Calculations on the second transition state (TS2) on the pathway in which HF2⁻ attacks TaO(OH)2-OTaO(OH)2 (a cluster representing Ta2O5) in water and breaks its Ta–O bond (3 further explicit waters, etchant at 1 mol/L, a path on which the metal first binds the new group; at this point: H transfer) with ωB97M-V/SMD//B3LYP-D4 yield a Ta-O Wiberg bond order (bond to the leaving group) of 0.65, an intrinsic atomic orbital charge on the central Ta of 2.02 e and an intrinsic atomic orbital charge on the leaving O of -0.85 e.

With r2SCAN+rVV10, we obtain for a metal–ferroelectric–metal stack (P4mm PbZr0.5Ti0.5O3 (001) film, TiN (001) electrodes, short-circuited) (16 cation planes thick, ending in (Zr,Ti)O2 below and PbO above, ordered alloy, rock-salt TiN strained to fit the film, abrupt single-domain model, polarized away from the top interface, planes counted from the interface that the polarization points away from) (remark: not checked against measurements; the electrode is strained by up to 5.5%) a density of states at the Fermi level in cation plane 1 of 0.14 per eV per cation, a density of states at the Fermi level in cation plane 2 of 0.16 per eV per cation, a density of states at the Fermi level in cation plane 3 of 0.012 per eV per cation, a density of states at the Fermi level in cation plane 4 of 0.076 per eV per cation, a density of states at the Fermi level in cation plane 5 of 0.0048 per eV per cation and a density of states at the Fermi level in cation plane 6 of 0.11 per eV per cation.

With HSE06 on r2SCAN+rVV10 geometries, we obtain for γ-polytype InSe (R3m) where Cd occupies 3.12% of the In sites, dopant density 5.3 × 10²⁰ cm⁻³ (bulk layered crystal, periodic array of neutral dopants, site beside 3 Se and 1 In (in its layer's lower half, along z), at the undoped r2SCAN+rVV10 lattice, site symmetry 3m, no spin-orbit coupling) (remark: this method missed its lab check; another form is close in energy, and other methods may prefer it) a theoretical change in the band gap (undoped host with as many holes in jellium) of -0.032 eV, a rise of the absorption edge (undoped host with as many holes in jellium) of 0.604 eV, an optical effective mass (undoped host with as many holes in jellium) of 0.517 m_e and a unscreened plasma energy (undoped host with as many holes in jellium) of 1.19 eV.

With HSE06 on r2SCAN geometries, we obtain for CdS (space group F-43m) (in tension along [111], other stresses relaxed) (remark: the same calculation in r2SCAN missed its lab check) an ideal tensile strength (estimated at r2SCAN's peak strain) of 9.98 GPa.

Calculations on the reaction In* + 3 F* + 3 HI(g) → In vacancy + InI3(g) + 3 HF(g) at a top In atom (originally bonded to 3 O and 3 F) on fluorinated bixbyite In2O3(111), with 3.4 F per nm² (1.78 nm² cell) with rev-vdW-DF2//r2SCAN+rVV10 (remark: r2SCAN+rVV10 missed its lab check on which materials etch) yield an overall reaction energy per atom removed of 2.77 eV.

Calculations on the SiH3CH3* → CH3* + SiH3* step on Si-terminated tetragonal-phase MoSi2(112) at an Mo pre-coverage of 19.4 nm⁻² (1.24 nm² cell) with rev-vdW-DF2 (remark: this method missed its lab check on clean surfaces' barriers; the clean surface was searched harder than the layer; it binds differently on the clean surface) yield an energy of the transition state less that on the clean surface, both relative to the gas of -2.63 eV.

With harmonic transition-state theory on r2SCAN+rVV10//rev-vdW-DF2, we obtain for the reaction SiFI3* → SiI3* + F* on Co/Si-terminated CoSi2(110) (remark: the same calculation in rev-vdW-DF2 missed its lab check on barriers; the path may rise further; only an estimate, as no saddle converged; further bonds break past the saddle) a log10 of the forward rate constant in s⁻¹ (200 °C) of 12.1, a log10 of the forward rate constant in s⁻¹ (300 °C) of 12.1, a log10 of the forward rate constant in s⁻¹ (400 °C) of 12.1, a log10 of the backward rate constant in s⁻¹ (300 °C, per site at unit coverages) of 3.4 and a log10 of the reaction probability per collision from the gas (300 °C) of 0.0.

With RPBE, we obtain for diffusion of the N vacancy along the Σ13 (510)[001] symmetric tilt grain boundary in rock-salt TiN (remark: not checked against measurements) a migration barrier (along [001]) of 1.46 eV, a migration barrier (along [1-50]) of 2.60 eV, a migration barrier in the easiest direction minus the bulk's of -1.87 eV and a migration barrier in the easiest direction minus the bulk's, plus the segregation energy of -1.81 eV.

Calculations on the decomposition of surface-bound N2H4 to surface-bound NH2NH and H on Mo(321) with 9.0 coadsorbed CO per nm² (1.11 nm² cell) with rev-vdW-DF2 (remark: this method missed its lab check on clean surfaces' barriers; the layer has a lower arrangement that the search missed; counts from the reactant's rearranged layer; the search may have missed a lower arrangement of the layer; any barrier to entering the layer is left out) yield an energy of the transition state relative to the gas-phase reactant of -1.15 eV.

Calculations on an N atom (bonded to 2 C and Zr; N-C 1.45 to 1.46 Å, N-Zr 2.08 Å) of intact adsorbed Zr(NEtMe)4 on adsorbate-free Cu (111) facet (coverage 0.67 per nm²) with r2SCAN on r2SCAN+rVV10 geometries (remark: the hole is probably overscreened in this small cell; a charge-transfer final state, so the main line may lie higher) yield a Bader charge of N (with the core hole, counting its charge) of -1.19 e and an adsorbate's gain of Bader electrons with the core hole (which overstates the charge transfer) of 0.53.

With transition-state theory on r2SCAN+rVV10, we obtain for the reaction N-Ta(NtBu)(NEt2)2* + H → N-Ta(NtBu)(NEt2)* + HNEt2 (ligand's removal by a hydrogen atom; following N-H* + Ta(NtBu)(NEt2)3 → N-Ta(NtBu)(NEt2)2* + HNEt2; the grafted Ta is bonded to one N of the surface) on θ-TaN(0001), with a full layer of NH in the places of the next N (0.89 nm² cell) (remark: not checked against measurements; its electronic state is in doubt) a log10 of the rate of crossing the barrier in s⁻¹ (from the gas at 1 Torr, per free site, 400 °C) of 5.1.

With rev-vdW-DF2, we obtain for Zr(cyclo[C(CH3)CHCCHCH])(CH3O)(MeCp)(CH3) adsorbed on Al-terminated D023-ZrAl3(110) a shortest bond from adsorbate C to surface Al of 1.99 Å, a shortest bond from adsorbate O to surface Al of 1.90 Å, a longest Zr-C bond length within the adsorbate of 2.58 Å, a longest C-C bond length within the adsorbate of 1.50 Å, a Zr-O bond length within the adsorbate of 2.19 Å and a C-O bond length within the adsorbate of 1.45 Å.

Calculations on a Ga atom (bonded to 4 O; 2.52 Å from the defect) at interstitial H (charge +1; as a hydroxyl; nearest metals Ga at 2.4 Å, Ga at 2.5 Å, Zn at 2.6 Å, Zn at 2.7 Å and Ga at 2.9 Å) in amorphous multicomponent oxide with In, Ga and Zn cations in a mole ratio of 1:3:6 with HSE06 on r2SCAN geometries (remark: such values missed their lab check; a learned potential made the glass) yield a quadrupole coupling C_Q of ⁷¹Ga of 18.6 MHz.

With LAK on r2SCAN geometries, we obtain for an In atom (bonded to 6 O; 3.43 Å from the defect) at an O vacancy (charge +2; the missing O was bonded to 1 In and 2 Ga; nearest metals Ga at 2.5 Å, In at 2.7 Å, In at 3.4 Å, Ga at 3.6 Å and Ga at 3.7 Å) in a-In-Ga-O (cation ratio In:Ga = 1:5) (remark: such values missed their lab check, which had only other elements; a learned potential made the glass; includes a lasting rearrangement of the glass) a quadrupole coupling C_Q of ¹¹⁵In of -149 MHz.

Calculations on a defect pair of a Mg-for-Zn substitution and a Si-for-Zn substitution in ZnO (charge +2, Cs symmetry, local vibrational mode: the 9th highest of 9 found about its light atoms, in a phonon gap) with r2SCAN meta-GGA (remark: its lab check passed, but had no case like this; further local modes may be missing) yield an isotope shift of the harmonic wavenumber (²⁶Mg in place of ²⁴Mg at the defect's Mg) of -1.9 cm-1.

Calculations on a defect pair of a Hf-for-Si substitution and a N-for-O substitution in alpha-quartz SiO2 (space group P3_221) (charge +1, spin 1, about C1 symmetry) with r2SCAN on HSE06 geometries (remark: such values missed their lab check; not corrected for spin contamination) yield a zero-field splitting D (spin-spin part only) of 52430 MHz and a size of the zero-field splitting E (spin-spin part only) of 164 MHz.